3C-SiC (F-43m) with Ga on 0.926% of the Si sites (4.5×10²⁰ cm⁻³) (periodic array of neutral dopants, at the undoped r2SCAN lattice, no spin-orbit coupling) was studied in LAK on r2SCAN geometries (remark: not checked against measurements), where its Fermi level below the valence band edge (undoped host with as many holes in jellium) equals 0.068 eV. Within r2SCAN+rVV10, the reaction F* + H* → HF(g) (recombinative desorption) at the two atoms of one dimer (Si-F and Si-H) on otherwise passivated Si(001)-(2×1):H surface (slab area 2.36 nm² per cell) (remark: the saddle may be that of another motion) is found to have a zero-point correction to the activation barrier of 0.00 eV. As on Si's site next to interstitial N in 4H-SiC (P63mc) (4H polytype, charge +1, spin 1/2, on the quasi-cubic site of Si, about C1 symmetry, nucleus: C with 4 Si at 1.86 to 1.89 Å, 2.81 Å from the atom with the most spin) was studied in r2SCAN on HSE06 geometries, where its net spin on the atom (in its Voronoi cell) equals 0.028 electrons. Within transition-state theory on HSE06-D3(BJ)//r2SCAN+rVV10, the reaction HfCl4 → HfCl4* (between the inhibitors) at a full inhibitor layer of trimethoxy(propyl)silane (bound by Si(nPr)(OMe)3 + H* → SiC5H13O2* + CH4O; 2.0 per nm²) on amorphous TiO2 with 4.1 OH/nm² (in-plane cell area 1.46 nm², pressure of the gas 10 Pa) (remark: not checked against measurements; from a constrained structure, not a true saddle; one patch of a glass that a learned potential made; the product can fall back, so it assumes a further step that takes 1 s; the top may be a constrained point on the way into the layer; with estimated vibrations) is found to have a log10 of the net rate per site in s⁻¹, ignoring competing reactions (150 °C) of 2.9, a log10 of the net rate per site in s⁻¹, ignoring competing reactions (250 °C) of 3.7 and a log10 of the net rate per site in s⁻¹, ignoring competing reactions (350 °C) of 2.3. An O atom (neighbours In at 2.07 Å (which has 5 O), In at 2.09 Å (6 O), In at 2.20 Å (6 O); 3.6 Å from the defect) at an O vacancy (charge 0; the missing O was bonded to 2 In, 1 Ga and 1 Zn; nearest metals In at 1.6 Å, In at 2.0 Å, Zn at 2.5 Å, Ga at 2.8 Å and Zn at 3.6 Å) in amorphous indium gallium zinc oxide with an atomic ratio of In:Ga:Zn = 5:1:3 was studied in LAK with a full core hole on r2SCAN geometries (remark: such values missed their lab check; a learned potential made the glass), where its shift of the onset of the O K-edge absorption (relative to the same atom without the defect) equals -0.60 eV and its shift of the centroid of the O K-edge absorption (relative to the same atom without the defect) equals 0.13 eV. B trapped at a vacancy of W in WSi2 (I4/mmm) (B next to 4 Si and 3 W, including the vacancy's formation, B taken from B2H6 with release of H2, removed W referred to the pure element) was studied in r2SCAN meta-GGA (remark: not checked against measurements; vacancy energies converge slowly with the cell's size in this crystal), where its solution energy (without zero-point energy) equals 5.30 eV and its solution energy (with zero-point energy) equals 4.97 eV. the surface step Al(Me-amd)(CH3)2* → Al(CH3)2* + Me-amd* on the Al/Rh-terminated RhAl(110) surface (Me-amd: N,N'-dimethylacetamidinate) was studied in harmonic transition-state theory on r2SCAN+rVV10//rev-vdW-DF2 (remark: the same calculation in rev-vdW-DF2 missed its lab check on barriers; only an estimate, as no saddle converged), where its log10 of the forward rate constant in s⁻¹ (200 °C) equals 12.2, its log10 of the forward rate constant in s⁻¹ (300 °C) equals 12.3, its log10 of the forward rate constant in s⁻¹ (400 °C) equals 12.4, its log10 of the backward rate constant in s⁻¹ (300 °C, per site at unit coverages) equals 10.9 and its log10 of the reaction probability per collision from the gas (300 °C) equals 0.0. Within rev-vdW-DF2, MoF adsorbed on Si-terminated tetragonal MoSi2(112) precovered with 12.1 F per nm² (1.24 nm² cell) (remark: this method missed its lab check on clean surfaces; the surface itself rearranges; an adsorbed state may be short-lived; may include a further rebuilding of the surface) is found to have a change in adsorption energy from the clean surface (positive if weaker) of 0.78 eV. Within r2SCAN ΔSCF on HSE06 geometries, a Si atom (bonded to 2 O at 1.62 to 1.65 Å and 2 Ge at 2.32 to 2.37 Å; 0.9 Å into the Si0.25Ge0.75 from the interface) in a stack of SiO2 on strain-relaxed Si0.25Ge0.75(001) (remark: atoms' shifts narrowly missed their lab check; one small model of the interface; the alloy is an ordered stand-in; the frozen core made Si's shifts 12% too large in test molecules) is found to have a core-level Si 2p binding-energy shift (relative to the mean line inside the Si0.25Ge0.75) of 1.51 eV. Within r2SCAN meta-GGA, Zn0.67Mg0.33O with 8.33% cation-site Be doping in the layered-hexagonal (h-BN-type) phase, layers held planar (σ = 0, single SQS configuration, Zn28Mg16Be4O48) (remark: not checked against measurements) is found to have an energy relative to the wurtzite phase of 82.2 meV per formula unit. The reaction O-H* + MoCl5 → O-MoCl4* + HCl at a full inhibitor layer of aniline (bound by aniline + OH* → C6H6N* + H2O; 4.5 per nm²) on amorphous Al2O3 with 7.2 OH/nm² (in-plane cell area 1.11 nm², pressure of the gas 10 Pa) was studied in transition-state theory on r2SCAN+rVV10 (remark: not checked against measurements; from a constrained structure, not a true saddle; one patch of a glass that a learned potential made; the final products' energy is unknown; the slab has a lower form; with estimated vibrations), where its log10 of the net rate per site in s⁻¹, ignoring competing reactions (250 °C) equals -34.9, its log10 of the net rate per site in s⁻¹, ignoring competing reactions (400 °C) equals -27.6 and its log10 of the net rate per site in s⁻¹, ignoring competing reactions (550 °C) equals -23.0. Within r2SCAN meta-GGA, substitutional S on the Al site of the Σ9(221)[1-10] symmetric tilt grain boundary in CsCl-type RuAl (with 1.25 solute atoms per square nanometre) (remark: not checked against measurements) is found to have a segregation energy from the same sort of site in bulk RuAl (negative if bound) (most stable site) of -0.80 eV.